First-principles data

1. wurtzite gallium(III) nitride (P6_3mc, No. 186), H_{i}-F_{i} associate, charge 0, Cs symmetry, local vibrational mode: the 8th highest of 8, mainly a stretch of Ga-F, in a phonon gap: DFT-r2SCAN proportion of the vibrational mode's kinetic energy localised on the fluorine of the defect 0.70, kinetic energy distribution (KED) fraction for one gallium atom 1.95 Å from the defect's fluorine 0.06, fraction of the mode's kinetic energy on an N atom 2.43 Å from the defect's F (larger fraction of 2 such atoms) 0.04, proportion of the vibrational mode's kinetic energy carried by an N neighbour 2.43 Å away from the F of the defect (lesser share of 2 such neighbours) 0.04, angle of the mode eigenvector to the crystallographic c axis at the defect's fluorine atom 31 °